Computed values

When TiCoI₆ [C2/m] is calculated with r2SCAN+U+rVV10, the mean electron effective mass is 5.10 m_e.
When Cs₂Sb₄O₁₁ [C2/m] is calculated with DFT (r2SCAN), the elastic constant (C46) is 0.1 GPa.
We ran DFT (r2SCAN) on Mg4In2Bi [Cmcm] and found that its reflectance (450 nm) is 72 %, its reflectance (550 nm) is 69 %, its reflectance (633 nm) is 69 % and its reflectance (650 nm) is 69 %.
We ran r2SCAN+rVV10 on C₁₆H₁₇NO₅S [P1̄] and found that its hole mass (at 7° from [1−10]) is 4.4 m_e and its hole mass (at 10° from [110]) is 20 m_e.
When Al₅Pt₃Si [C2/c] is calculated with DFT (r2SCAN), the shear modulus is 43.2 GPa, the Young's modulus is 118 GPa, the Poisson ratio is 0.37, the density is 8.20 g/cm³, the hydrostatic bulk modulus is 150 GPa and the universal anisotropy index is 0.21.
When Al₂Ga₈Mg [P1̄] is calculated with DFT (r2SCAN), the volume is 17.6 Å³/atom.
When AlTaTi₂ [Cmcm] is calculated with DFT (r2SCAN), the interband ε2 (0.5 eV) is 92, the interband ε2 (0.75 eV) is 61, the interband ε2 (1 eV) is 35, the interband ε2 (1.25 eV) is 25, the interband ε2 (1.5 eV) is 25 and the interband ε2 (2 eV) is 22.
When PuNi3-type Ni₃Pr is calculated with DFT (r2SCAN), the plasma frequency is 2.64 eV, the rms Fermi velocity is 2.43 ×10⁵ m/s, the resistivity times mean free path is 19.2 ×10⁻¹⁶ Ω m², the lowest plasma frequency is 2.62 eV, the highest plasma frequency is 2.65 eV and the resistivity times mean free path along best axis is 19.0 ×10⁻¹⁶ Ω m².